| compound | case | method | remark | result |
|---|---|---|---|---|
| α-cristobalite SiO2(101) with 4.9 single silanols per nm² | reaction Zn-O-H* + Hf(NMe2)4 → Zn-O-Hf(NMe2)3* + HNMe2 (next cycle's ligand exchange; following O-H* + ZnMe2 → O-ZnMe* + CH4 and then O-ZnMe* + H2O → O-Zn(OH)* + CH4; the grafted Zn is bonded to one O and one OH of the surface), 1.63 nm² cell | RPBE//r2SCAN+rVV10 | not checked against measurements | energy of adsorption before reaction, with negative values for bound states -0.20 eV; reaction energy from separated reactants to separated products -0.91 eV; product-complex energy relative to the separated reactants (products adsorbed, not yet desorbed) -1.11 eV; E_des of the gaseous product 0.20 eV |
| bare rutile SnO2(110) | ligand transfer O* + SO2Cl2 → O-SO2Cl* + Cl*, which hands Cl to a top Sn atom (originally bonded to 5 O), 1.29 nm² cell | ωB97M-V//r2SCAN+rVV10 | not checked against measurements; sensitive to the slab's thickness | energy of adsorption before the reaction step (negative if bound) -1.43 eV; reaction energy relative to the separated reactants -2.74 eV; ΔE (separated reactants → product, best site) -3.35 eV |
| (100) silicon with a 2×1 dimer reconstruction and every dimer atom singly Cl-terminated | etch step (*Si)2(*SiCl)SnCl + HCl(g) → (*Si)2SnCl2 + *SiHCl (HCl breaking the Sn-Si dimer bond; Sn in place of the reacting Si atom), computational cell spanning 1.18 nm² in the surface plane | RPBE//r2SCAN+rVV10 | not checked against measurements | energy change on adsorption of the intact reactant (negative if bound) 0.02 eV; product energy relative to the separated reactants 1.02 eV |
| hydroxylated monoclinic ZrO2(001) surface with a bridging OH density of 7.5 nm⁻² | reaction O-H* + MoO2Cl2 → O-MoO2Cl* + HCl (first ligand exchange), cell cross-section 1.07 nm² parallel to the surface | RPBE//r2SCAN+rVV10 | not checked against measurements | energy of adsorption before reaction, with negative values for bound states -0.22 eV; reaction energy from separated reactants to separated products 0.07 eV; product-complex energy relative to the separated reactants (products adsorbed, not yet desorbed) 0.07 eV; E_des of the gaseous product 0.00 eV |
| amorphous InGaZnO4 with 6.9 OH/nm² | reaction O-W(NtBu)2(NMe2)* + H2O → O-W(NtBu)2(OH)* + HNMe2 (co-reactant's ligand exchange; following O-H* + W(NtBu)2(NMe2)2 → O-W(NtBu)2(NMe2)* + HNMe2; the grafted W is bonded to one O and one OH of the surface), cell cross-section 1.16 nm² parallel to the surface | RPBE//r2SCAN+rVV10 | not checked against measurements; one patch of a glass that a learned potential made | energy of adsorption before reaction, with negative values for bound states -0.30 eV; reaction energy from separated reactants to separated products -0.38 eV; energy of the separated products relative to the separated reactants, at the best site found -0.90 eV; product-complex energy relative to the separated reactants (products adsorbed, not yet desorbed) 0.15 eV; E_des of the gaseous product -0.53 eV |
| clean GaAs(110) | reaction SiMe3(NMe2) → SiMe3* + NMe2* (dissociative adsorption), cell cross-section 1.35 nm² parallel to the surface | r2SCAN+rVV10 | not checked against measurements | energy of adsorption before reaction, with negative values for bound states -1.06 eV; reaction energy from separated reactants to product -0.58 eV |
| otherwise H-terminated Si0.75Ge0.25(001)-(2×1), coherently strained to Si (−1.0% strain) | reaction SiHCl3(g) → SiHCl2* + Cl* (dissociative adsorption) at the two atoms of one dimer (bare Ge and bare Ge), cell cross-section 2.36 nm² parallel to the surface | HSE06-D3(BJ)//r2SCAN+rVV10 | not checked against measurements; one random arrangement of the alloy | energy of adsorption before reaction, with negative values for bound states -0.54 eV; reaction energy from separated reactants to product -1.92 eV |
| Cl-terminated Si(001)-(2×1) with one subsurface Ge atom directly below the reaction site | reaction SiH4(g) + Cl* → H* + SiH3Cl(g) (exchange with a surface group; the two bonds swap partners) at a surface Si atom, cell cross-section 2.36 nm² parallel to the surface | r2SCAN+rVV10 | not checked against measurements | energy of adsorption before reaction, with negative values for bound states -0.13 eV; reaction energy from separated reactants to separated products 0.00 eV; product-complex energy relative to the separated reactants (products adsorbed, not yet desorbed) 0.08 eV |
| hydroxylated monoclinic HfO2(-111), with 2.3 terminal OH and 2.3 bridging OH per nm² | reaction O-Hf(NEt2)3* + H2O → O-Hf(NEt2)2(OH)* + HNEt2 (co-reactant's ligand exchange; following O-H* + Hf(NEt2)4 → O-Hf(NEt2)3* + HNEt2; the grafted Hf is bonded to two O of the surface), 1.31 nm² cell | HSE06-D3(BJ)//r2SCAN+rVV10 | not checked against measurements | energy of adsorption before reaction, with negative values for bound states -1.20 eV; reaction energy from separated reactants to separated products -1.06 eV; product-complex energy relative to the separated reactants (products adsorbed, not yet desorbed) -0.27 eV |
| otherwise H-covered Si(001)-2×1, with one Sb atom just under the site | reaction SiHCl3(g) → SiHCl2* + Cl* (dissociative adsorption) at the two atoms of one dimer (bare Si and bare Si), 2.36 nm² cell | HSE06-D3(BJ)//r2SCAN+rVV10 | not checked against measurements | energy of adsorption before reaction, with negative values for bound states -0.57 eV; reaction energy from separated reactants to product -1.62 eV |
| 4H-SiC(11-20) with H on all other sites | reaction SiH2Cl2(g) → SiH2Cl* + Cl* (dissociative adsorption; SiH2Cl goes to the C atom and Cl to the Si atom) at two bonded surface atoms (bare Si and bare C), cell cross-section 1.07 nm² parallel to the surface | RPBE//r2SCAN+rVV10 | not checked against measurements | energy of adsorption before reaction, with negative values for bound states 0.23 eV; reaction energy from separated reactants to product -1.06 eV |
| H-terminated GaN(0001) apart from the reaction site | reaction GaCH3(g) + NH2* → NH(GaH(CH3))* (insertion in a surface bond) at a surface Ga atom, H on 3 of every 4 surface atoms, including a neighbouring Ga, 1.05 nm² slab cell | HSE06-D3(BJ)//r2SCAN+rVV10 | not checked against measurements; the surface rearranged as it relaxed | energy of adsorption before reaction, with negative values for bound states -3.10 eV; reaction energy from separated reactants to product -2.16 eV |
| clean (001) surface of germanium with 2×1 periodicity | reaction BH3(g) → BH2* + H* (dissociative adsorption) at the two atoms of one dimer (bare Ge and bare Ge), cell cross-section 2.56 nm² parallel to the surface | rev-vdW-DF2//r2SCAN+rVV10 | not checked against measurements | energy of adsorption before reaction, with negative values for bound states -1.18 eV |
| clean AlN(10-10) | reaction Ga(C2H5)3(g) → Ga(C2H5)2* + C2H5* (dissociative adsorption; Ga(C2H5)2 goes to the N atom and C2H5 to the Al atom) at two bonded surface atoms (bare Al and bare N), 1.23 nm² cell | HSE06-D3(BJ)//r2SCAN+rVV10 | not checked against measurements | energy of adsorption before reaction, with negative values for bound states -2.91 eV; reaction energy from separated reactants to product -3.20 eV |